First-principles data

ordered Cd0.25Zn0.75S0.25Te0.75 [No. 6], (001)-plane biaxial strain: +1% by DFT-PBE => calculated band gap 0.71 eV